Computed values

## In2 O7 Ti2 [#12]
DFT-PBEsol results
mean atomic volume: 13.7 Å³/atom

## Ga9 Sr5 [#166]
SOGGA results
electronic density of states near the Fermi level (within about 0.4 eV): 0.415 states/eV per atom

## Au6In [P4/mmm], Mg substituting for In, 1 in 4
MS0 results
remark: doubtful: the k-mesh, or the interpolation on it, may be too coarse
electronic density of states near the Fermi level (within about 0.4 eV): 0.309 states/eV per atom

## Ni1 Rh3 [#221], nickel-site zinc, 1 out of 8
DFT-PBEsol results
electronic density of states near the Fermi level (within about 0.4 eV): 1.447 states/eV per atom
near-E_F spin polarization: -9.01 %
maximum local spin moment: 0.830 Bohr magnetons